According to rev-vdW-DF2, an ordered monolayer of the phosphonic acid C4H11O3P (R-PO(OH)2 → RPO3H* + ½ H2, R = butyl) on clean Cu(100) (molecular coverage 4.51 nm⁻², 2 per periodic cell) has a number of gauche bonds in the tails of 0 per cell, a mean number of bonds to the surface of 3 per molecule and a mean bond length from the molecule's O to the surface's Cu of 2.12 Å.

According to rev-vdW-DF2, an ordered monolayer of the sulfonic acid C8H18O3S (R-SO3H → RSO3* + H*, R = octyl, H* on a surface anion) on bare α-Al<sub>2</sub>O<sub>3</sub>(0001) slab (molecular coverage 5.11 nm⁻², 1 per periodic cell) has a number of gauche bonds in the tails of 0 per cell, a mean number of bonds to the surface of 2 per molecule and a mean bond length from the molecule's O to the surface's Al of 1.99 Å.